Q: What does r2SCAN on r2SCAN+rVV10 geometries give for In dopant on the Al sublattice at the (10-10)-plane 180° domain wall in wurtzite AlN (the zigzag inversion boundary IDB*, charge 0, one defect per 93 Å² of wall, wall moving held flat) (remark: not checked against measurements)?
A: The barrier for the wall to step through the defect (easier direction) is 3.351 eV, the barrier for the wall to step through the defect (harder direction) is 3.423 eV, the highest overall climb for the wall to pass the defect (easier direction) is 3.511 eV, the highest overall climb for the wall to pass the defect (harder direction) is 3.519 eV and the barrier for the same area of wall without the defect is 3.110 eV.

Task: estimate the PBEsol on r2SCAN+rVV10 geometries result for Hf dopant on the Al sublattice at the (11-20)-plane 180° domain wall in wurtzite AlN (the armchair inversion boundary, charge +1, one defect per 107 Å² of wall, wall moving held flat) (remark: not checked against measurements; uncorrected for its images' field, which can attract the wall).
Answer: barrier for the wall to step through the defect (easier direction) 1.626 eV, barrier for the wall to step through the defect (harder direction) 1.626 eV, highest overall climb for the wall to pass the defect (easier direction) 1.921 eV and highest overall climb for the wall to pass the defect (harder direction) 1.921 eV

Task: estimate the HSE06 on r2SCAN+rVV10 geometries result for Hf substituting for Zr at the 180° domain wall on (100) in ferroelectric orthorhombic (Pca2_1) Hf0.5Zr0.5O2 (with the tetragonal pattern reversed and the polar layers in register, cations ordered in planes that alternate along c, charge 0, defect at (0.5, 0, 0.5) of the non-polar parent's cell, one defect per 51 Å² of wall, wall moving with oxygen crossing the cation plane) (remark: not checked against measurements).
Answer: barrier for the wall to step through the defect (easier direction) 0.093 eV, barrier for the wall to step through the defect (harder direction) 0.113 eV, highest overall climb for the wall to pass the defect (easier direction) 0.123 eV, highest overall climb for the wall to pass the defect (harder direction) 0.128 eV and barrier for the same area of wall without the defect 0.106 eV

Task: estimate the PBEsol on r2SCAN+rVV10 geometries result for W substituting for Hf at the 180° domain wall on (010) in ferroelectric orthorhombic (Pca2_1) HfO2 (with the tetragonal pattern reversed and the polar layers in register, which is locally Pbca, charge +2, defect at (0, 0, 0) of the non-polar parent's cell, one defect per 106 Å² of wall, wall moving with oxygen crossing the cation plane) (remark: not checked against measurements; uncorrected for its images' field, which can attract the wall).
Answer: barrier for the wall to step through the defect (easier direction) 1.518 eV, barrier for the wall to step through the defect (harder direction) 1.528 eV, highest overall climb for the wall to pass the defect (easier direction) 1.700 eV and highest overall climb for the wall to pass the defect (harder direction) 1.700 eV

Q: What does r2SCAN on r2SCAN+rVV10 geometries give for Mo_Nb at the 180° (11-20) DW in R3c-LiNbO3 (the Y wall, charge +1, defect at (0, 0, 0) of the non-polar parent's rhombohedral cell, one defect per 82 Å² of wall) (remark: not checked against measurements; uncorrected for its images' field, which can attract the wall)?
A: The barrier for the wall to step through the defect (easier direction) is 0.249 eV, the barrier for the wall to step through the defect (harder direction) is 0.250 eV, the highest overall climb for the wall to pass the defect (easier direction) is 0.269 eV and the highest overall climb for the wall to pass the defect (harder direction) is 0.270 eV.

Q: What does PBEsol on r2SCAN+rVV10 geometries give for a 180° domain wall on (21-30) in wurtzite-type GaN containing a Ga vacancy (an IDB* with a kink every 2½ cells, whose step moves those kinks, charge -3, one defect per 87 Å² of wall) (remark: not checked against measurements; uncorrected for its images' field, which can attract the wall)?
A: The barrier for the wall to step through the defect (easier direction) is 0.357 eV, the barrier for the wall to step through the defect (harder direction) is 0.360 eV, the highest overall climb for the wall to pass the defect (easier direction) is 1.678 eV and the highest overall climb for the wall to pass the defect (harder direction) is 1.858 eV.

Q: What does PBEsol on r2SCAN+rVV10 geometries give for La substituting for Hf at the 180° domain wall on (100) in ferroelectric orthorhombic (Pca2_1) HfO2 (with the tetragonal pattern kept and the polar layers in register, charge -1, defect at (0.5, 0, 0.5) of the non-polar parent's cell, one defect per 51 Å² of wall, wall moving with oxygen staying in its cation tetrahedron) (remark: not checked against measurements; the fixed cell favours places midway through a step; depends on the cell's width; uncorrected for its images' field, which can attract the wall)?
A: The barrier for the wall to step through the defect (easier direction) is 0.031 eV, the barrier for the wall to step through the defect (harder direction) is 0.032 eV, the highest overall climb for the wall to pass the defect (easier direction) is 0.401 eV and the highest overall climb for the wall to pass the defect (harder direction) is 0.402 eV.

Task: estimate the PBEsol on r2SCAN+rVV10 geometries result for Y substituting for Zr at the 180° domain wall on (010) in ferroelectric orthorhombic (Pca2_1) ZrO2 (with the tetragonal pattern reversed and the polar layers in register, which is locally Pbca, charge -1, defect at (0, 0, 0) of the non-polar parent's cell, one defect per 54 Å² of wall, wall moving with oxygen crossing the cation plane) (remark: not checked against measurements; uncorrected for its images' field, which can attract the wall).
Answer: barrier for the wall to step through the defect (easier direction) 0.718 eV, barrier for the wall to step through the defect (harder direction) 0.748 eV, highest overall climb for the wall to pass the defect (easier direction) 0.718 eV and highest overall climb for the wall to pass the defect (harder direction) 0.748 eV

Task: estimate the HSE06 on r2SCAN+rVV10 geometries result for substitutional Nb on the Ti site at the 180° domain wall lying in the (100) plane of tetragonal BaTiO3 (with a and b clamped to SrTiO3, charge +1, defect at (0.5, 0.5, 0.5) of the non-polar parent's cell, one defect per 65 Å² of wall, wall moving held flat) (remark: not checked against measurements; uncorrected for its images' field, which can attract the wall; may not be converged with the cell's length).
Answer: barrier for the wall to step through the defect (easier direction) 0.313 eV, barrier for the wall to step through the defect (harder direction) 0.314 eV, highest overall climb for the wall to pass the defect (easier direction) 0.414 eV and highest overall climb for the wall to pass the defect (harder direction) 0.415 eV

Q: What does HSE06 on r2SCAN+rVV10 geometries give for a proton bound to O at the 180° domain wall on (100) in polar orthorhombic (Pca21) Hf0.5Zr0.5O2 (with the tetragonal pattern kept and the polar layers in register, cations ordered in planes that alternate along c, charge +1, defect at (0.25, 0.75, 0.25) of the non-polar parent's cell, 3-fold O site, one defect per 51 Å² of wall, wall moving with oxygen staying in its cation tetrahedron) (remark: not checked against measurements; the fixed cell favours places midway through a step; depends on the cell's width; a lower path may be missing; uncorrected for its images' field, which can attract the wall)?
A: The barrier for the wall to step through the defect (easier direction) is 0.568 eV, the barrier for the wall to step through the defect (harder direction) is 0.663 eV, the highest overall climb for the wall to pass the defect (easier direction) is 0.655 eV and the highest overall climb for the wall to pass the defect (harder direction) is 0.663 eV.

Task: estimate the r2SCAN+rVV10 result for F in place of O at the 180° domain wall on (010) in polar orthorhombic (Pca21) HfO2 (with the tetragonal pattern kept and the polar layers in register, charge +1, defect at (0.25, 0.25, 0.25) of the non-polar parent's cell, 4-fold O site, one defect per 53 Å² of wall, wall moving with oxygen staying in its cation tetrahedron) (remark: not checked against measurements; uncorrected for its images' field, which can attract the wall).
Answer: barrier for the wall to step through the defect (easier direction) 0.034 eV, barrier for the wall to step through the defect (harder direction) 0.440 eV, highest overall climb for the wall to pass the defect (easier direction) 0.769 eV and highest overall climb for the wall to pass the defect (harder direction) 0.769 eV

Task: estimate the r2SCAN on r2SCAN+rVV10 geometries result for an O vacancy at the 180° domain boundary on the (010) plane in polar Pca2₁ HfO2 (with the tetragonal pattern kept and the polar layers in register, charge +1, defect at (0.25, 0.75, 0.25) of the non-polar parent's cell, 3-fold O site, one defect per 53 Å² of wall, wall moving with oxygen staying in its cation tetrahedron) (remark: not checked against measurements; a lower form on the path isn't counted; uncorrected for its images' field, which can attract the wall).
Answer: barrier for the wall to step through the defect (easier direction) 0.028 eV, barrier for the wall to step through the defect (harder direction) 0.029 eV, highest overall climb for the wall to pass the defect (easier direction) 0.356 eV and highest overall climb for the wall to pass the defect (harder direction) 0.364 eV

Q: What does PBEsol on r2SCAN+rVV10 geometries give for Ca in place of Hf paired with a vacancy of O at the 180° domain wall on (010) in polar orthorhombic (Pca21) Hf0.5Zr0.5O2 (with the tetragonal pattern reversed and the polar layers in register, which is locally Pbca, cations ordered in planes that alternate along c, charge 0, defect at (0, 0, 0) and (0.25, -0.25, 0.25) of the non-polar parent's cell, 3-fold O site, one defect per 53 Å² of wall, wall moving with oxygen crossing the cation plane) (remark: not checked against measurements)?
A: The barrier for the wall to step through the defect (easier direction) is 0.781 eV, the barrier for the wall to step through the defect (harder direction) is 0.898 eV, the highest overall climb for the wall to pass the defect (easier direction) is 0.814 eV, the highest overall climb for the wall to pass the defect (harder direction) is 0.898 eV and the barrier for the same area of wall without the defect is 0.729 eV.

Q: What does r2SCAN on r2SCAN+rVV10 geometries give for Sc substituting for Al paired with an N vacancy at the 180° domain wall on (10-10) in wurtzite AlN (the zigzag inversion boundary IDB*, charge +1, defect at (0.333, 0.667, 0) and (0.333, 0.667, -0.5) of the non-polar parent's cell, one defect per 93 Å² of wall, wall moving held flat) (remark: not checked against measurements; uncorrected for its images' field, which can attract the wall)?
A: The barrier for the wall to step through the defect (easier direction) is 3.070 eV, the barrier for the wall to step through the defect (harder direction) is 3.373 eV, the highest overall climb for the wall to pass the defect (easier direction) is 3.374 eV and the highest overall climb for the wall to pass the defect (harder direction) is 3.596 eV.

Q: What does r2SCAN on r2SCAN+rVV10 geometries give for W in place of Hf at the 180° domain wall on (010) in polar orthorhombic (Pca21) Hf0.5Zr0.5O2 (with the tetragonal pattern reversed and the polar layers in register, which is locally Pbca, cations ordered in planes that alternate along c, charge +2, defect at (0, 0, 0) of the non-polar parent's cell, one defect per 53 Å² of wall, wall moving with oxygen crossing the cation plane) (remark: not checked against measurements; uncorrected for its images' field, which can attract the wall)?
A: The barrier for the wall to step through the defect (easier direction) is 0.891 eV, the barrier for the wall to step through the defect (harder direction) is 0.941 eV, the highest overall climb for the wall to pass the defect (easier direction) is 1.096 eV and the highest overall climb for the wall to pass the defect (harder direction) is 1.096 eV.

Q: What does PBEsol on r2SCAN+rVV10 geometries give for Bi substituting for Hf at the 180° domain wall on (010) in ferroelectric orthorhombic (Pca2_1) Hf0.5Zr0.5O2 (with the tetragonal pattern reversed and the polar layers in register, which is locally Pbca, cations ordered in planes that alternate along c, charge -1, defect at (0, 0, 0) of the non-polar parent's cell, one defect per 53 Å² of wall, wall moving with oxygen crossing the cation plane) (remark: not checked against measurements; uncorrected for its images' field, which can attract the wall)?
A: The barrier for the wall to step through the defect (easier direction) is 0.774 eV, the barrier for the wall to step through the defect (harder direction) is 0.840 eV, the highest overall climb for the wall to pass the defect (easier direction) is 0.804 eV and the highest overall climb for the wall to pass the defect (harder direction) is 0.871 eV.

Q: What does PBEsol on r2SCAN+rVV10 geometries give for Y dopant on the Al sublattice at the (21-30)-plane 180° domain wall in wurtzite AlN (an IDB* with a kink every 2½ cells, whose step moves those kinks, at +4% biaxial strain across the polar axis, charge 0, one defect per 83 Å² of wall) (remark: not checked against measurements)?
A: The barrier for the wall to step through the defect (easier direction) is 0.413 eV, the barrier for the wall to step through the defect (harder direction) is 0.429 eV, the highest overall climb for the wall to pass the defect (easier direction) is 0.771 eV, the highest overall climb for the wall to pass the defect (harder direction) is 0.808 eV and the barrier for the same area of wall without the defect is 0.581 eV.

Q: What does r2SCAN on r2SCAN+rVV10 geometries give for a vacancy of Pb paired with a vacancy of O at the 180° domain wall on (100) in tetragonal PbTiO3 (with a and b clamped to SrTiO3, charge 0, defect at (0, 0, 0) and (-0.5, -0.5, 0) of the non-polar parent's cell, one defect per 65 Å² of wall, wall moving held flat) (remark: not checked against measurements; the defect partly reverses its neighbours)?
A: The barrier for the wall to step through the defect (easier direction) is 0.096 eV, the barrier for the wall to step through the defect (harder direction) is 0.208 eV, the highest overall climb for the wall to pass the defect (easier direction) is 0.769 eV and the highest overall climb for the wall to pass the defect (harder direction) is 0.769 eV.

Q: What does PBEsol on r2SCAN+rVV10 geometries give for Y substituting for Al paired with O substituting for N at the 180° domain wall on (10-10) in wurtzite AlN (the zigzag inversion boundary IDB*, charge +1, defect at (0.333, 0.667, 0) and (0.333, 0.667, -0.5) of the non-polar parent's cell, one defect per 93 Å² of wall, wall moving held flat) (remark: not checked against measurements; uncorrected for its images' field, which can attract the wall)?
A: The barrier for the wall to step through the defect (easier direction) is 3.281 eV, the barrier for the wall to step through the defect (harder direction) is 3.464 eV, the highest overall climb for the wall to pass the defect (easier direction) is 3.451 eV and the highest overall climb for the wall to pass the defect (harder direction) is 3.464 eV.

Q: What does LDA on r2SCAN+rVV10 geometries give for Gd substituting for Hf at a (011)-oriented head-to-tail 90° domain wall in ferroelectric orthorhombic HfO2 (Pca21) (a twin that exchanges b and c, by the operation (a,c,b), charge -1, defect at (0.5, 0.5, 0) of the non-polar parent's cell, one defect per 74 Å² of wall, wall moving with oxygen staying in its cation tetrahedron) (remark: not checked against measurements; the periodic cell distorts the wall's potential step; the wall slides freely from some places; uncorrected for its images' field, which can attract the wall)?
A: The barrier for the wall to step through the defect (easier direction) is 0.015 eV, the barrier for the wall to step through the defect (harder direction) is 0.171 eV, the highest overall climb for the wall to pass the defect (easier direction) is 0.280 eV and the highest overall climb for the wall to pass the defect (harder direction) is 0.311 eV.

Q: What does PBEsol on r2SCAN+rVV10 geometries give for Ge dopant on the Al sublattice at the (11-20)-plane 180° domain wall in wurtzite AlN (the armchair inversion boundary, charge +1, one defect per 107 Å² of wall, wall moving held flat) (remark: not checked against measurements; uncorrected for its images' field, which can attract the wall)?
A: The barrier for the wall to step through the defect (easier direction) is 2.079 eV, the barrier for the wall to step through the defect (harder direction) is 2.079 eV, the highest overall climb for the wall to pass the defect (easier direction) is 2.151 eV and the highest overall climb for the wall to pass the defect (harder direction) is 2.152 eV.

Q: What does r2SCAN+rVV10 give for N in place of O at the 180° domain wall on (100) in polar orthorhombic (Pca21) HfO2 (with the tetragonal pattern reversed and the polar layers in register, charge -1, defect at (0.25, 0.75, 0.25) of the non-polar parent's cell, 3-fold O site, one defect per 51 Å² of wall, wall moving with oxygen crossing the cation plane) (remark: not checked against measurements; uncorrected for its images' field, which can attract the wall)?
A: The barrier for the wall to step through the defect (easier direction) is 0.054 eV, the barrier for the wall to step through the defect (harder direction) is 0.258 eV, the highest overall climb for the wall to pass the defect (easier direction) is 0.194 eV and the highest overall climb for the wall to pass the defect (harder direction) is 0.258 eV.

Q: What does PBEsol on r2SCAN+rVV10 geometries give for Si dopant on the Al sublattice at the (10-10)-plane 180° domain wall in wurtzite AlN (the zigzag inversion boundary IDB*, charge +1, one defect per 93 Å² of wall, wall moving held flat) (remark: not checked against measurements; uncorrected for its images' field, which can attract the wall)?
A: The barrier for the wall to step through the defect (easier direction) is 3.313 eV, the barrier for the wall to step through the defect (harder direction) is 3.445 eV, the highest overall climb for the wall to pass the defect (easier direction) is 3.354 eV and the highest overall climb for the wall to pass the defect (harder direction) is 3.445 eV.

Task: estimate the r2SCAN+rVV10 result for Ta dopant on the Al sublattice at the (11-20)-plane 180° domain wall in wurtzite AlN (the armchair inversion boundary, charge +2, one defect per 107 Å² of wall, wall moving held flat) (remark: not checked against measurements; uncorrected for its images' field, which can attract the wall).
Answer: barrier for the wall to step through the defect (easier direction) 1.652 eV, barrier for the wall to step through the defect (harder direction) 1.652 eV, highest overall climb for the wall to pass the defect (easier direction) 2.071 eV and highest overall climb for the wall to pass the defect (harder direction) 2.071 eV

Q: What does PBEsol on r2SCAN+rVV10 geometries give for a vacancy of N at the 180° domain wall on (10-10) in wurtzite AlN (the zigzag inversion boundary IDB*, at -2% biaxial strain across the polar axis, charge +1, one defect per 92 Å² of wall, wall moving held flat) (remark: not checked against measurements; uncorrected for its images' field, which can attract the wall)?
A: The barrier for the wall to step through the defect (easier direction) is 3.029 eV, the barrier for the wall to step through the defect (harder direction) is 3.303 eV, the highest overall climb for the wall to pass the defect (easier direction) is 3.814 eV and the highest overall climb for the wall to pass the defect (harder direction) is 3.829 eV.

Task: estimate the PBEsol on r2SCAN+rVV10 geometries result for Al substituting for Hf at the 180° domain wall on (010) in ferroelectric orthorhombic (Pca2_1) Hf0.5Zr0.5O2 (with the tetragonal pattern kept and the polar layers in register, cations ordered in planes that alternate along c, at -2% biaxial strain across the polar axis, charge -1, defect at (0, 0, 0) of the non-polar parent's cell, one defect per 53 Å² of wall, wall moving with oxygen staying in its cation tetrahedron) (remark: not checked against measurements; the periodic cell distorts the wall's potential step; a lower state, in which the wall leaves or distant rows reverse, isn't counted; corrected for a drift in the clean cell's energy; uncorrected for its images' field, which can attract the wall).
Answer: barrier for the wall to step through the defect (easier direction) 0.125 eV and barrier for the wall to step through the defect (harder direction) 0.323 eV

Task: estimate the r2SCAN on r2SCAN+rVV10 geometries result for Zr dopant on the Al sublattice at the (11-20)-plane 180° domain wall in wurtzite AlN (the armchair inversion boundary, charge +1, one defect per 107 Å² of wall, wall moving held flat) (remark: not checked against measurements; uncorrected for its images' field, which can attract the wall).
Answer: barrier for the wall to step through the defect (easier direction) 1.746 eV, barrier for the wall to step through the defect (harder direction) 1.747 eV, highest overall climb for the wall to pass the defect (easier direction) 2.094 eV and highest overall climb for the wall to pass the defect (harder direction) 2.098 eV

Task: estimate the LDA on r2SCAN+rVV10 geometries result for a proton bound to oxygen at the 180-degree domain wall on (100) in polar orthorhombic (Pca21) ZrO2 (with the tetragonal pattern reversed and the polar layers in register, charge +1, defect at (0.25, 0.75, 0.25) of the non-polar parent's cell, 3-fold O site, one defect per 51 Å² of wall, wall moving with oxygen crossing the cation plane) (remark: not checked against measurements; uncorrected for its images' field, which can attract the wall).
Answer: barrier for the wall to step through the defect (easier direction) 0.000 eV, barrier for the wall to step through the defect (harder direction) 0.179 eV, highest overall climb for the wall to pass the defect (easier direction) 0.421 eV and highest overall climb for the wall to pass the defect (harder direction) 0.436 eV

Q: What does HSE06 on r2SCAN+rVV10 geometries give for As in place of N at the 180° domain wall on (21-30) in wurtzite GaN (an IDB* with a kink every 2½ cells, whose step moves those kinks, charge 0, one defect per 87 Å² of wall) (remark: not checked against measurements)?
A: The barrier for the wall to step through the defect (easier direction) is 0.922 eV, the barrier for the wall to step through the defect (harder direction) is 0.934 eV, the highest overall climb for the wall to pass the defect (easier direction) is 1.298 eV, the highest overall climb for the wall to pass the defect (harder direction) is 1.335 eV and the barrier for the same area of wall without the defect is 1.137 eV.

Q: What does r2SCAN on r2SCAN+rVV10 geometries give for an Al_Hf–V_O pair at the 180° domain wall lying in the (010) plane of the polar o-phase (Pca2₁) of HfO2 (with the tetragonal pattern reversed and the polar layers in register, which is locally Pbca, charge +1, defect at (0, 0, 0) and (-0.25, -0.25, -0.25) of the non-polar parent's cell, 3-fold O site, one defect per 53 Å² of wall, wall moving with oxygen crossing the cation plane) (remark: not checked against measurements; the defect partly reverses its neighbours; the defect changes its form as the wall passes; a layer can be half reversed, so the wall's places are only nominal; uncorrected for its images' field, which can attract the wall)?
A: The barrier for the wall to step through the defect (easier direction) is 0.823 eV, the barrier for the wall to step through the defect (harder direction) is 0.901 eV, the highest overall climb for the wall to pass the defect (easier direction) is 1.122 eV and the highest overall climb for the wall to pass the defect (harder direction) is 1.350 eV.

Q: What does PBEsol on r2SCAN+rVV10 geometries give for substitutional F on the O site at the 180° domain wall lying in the (100) plane of tetragonal PbTiO3 (with a and b clamped to SrTiO3, charge +1, defect at (0.5, 0, 0.5) of the non-polar parent's cell, one defect per 65 Å² of wall, wall moving held flat) (remark: not checked against measurements; uncorrected for its images' field, which can attract the wall)?
A: The barrier for the wall to step through the defect (easier direction) is 0.426 eV, the barrier for the wall to step through the defect (harder direction) is 0.426 eV, the highest overall climb for the wall to pass the defect (easier direction) is 0.426 eV and the highest overall climb for the wall to pass the defect (harder direction) is 0.426 eV.

Task: estimate the r2SCAN on r2SCAN+rVV10 geometries result for an interstitial Li at the 180° domain wall on (010) in polar orthorhombic (Pca21) Hf0.5Zr0.5O2 (with the tetragonal pattern reversed and the polar layers in register, which is locally Pbca, cations ordered in planes that alternate along c, charge +1, defect at (0, 0, 0.5) of the non-polar parent's cell, one defect per 53 Å² of wall, wall moving with oxygen crossing the cation plane) (remark: not checked against measurements; uncorrected for its images' field, which can attract the wall).
Answer: barrier for the wall to step through the defect (easier direction) 0.775 eV, barrier for the wall to step through the defect (harder direction) 0.807 eV, highest overall climb for the wall to pass the defect (easier direction) 0.927 eV and highest overall climb for the wall to pass the defect (harder direction) 0.927 eV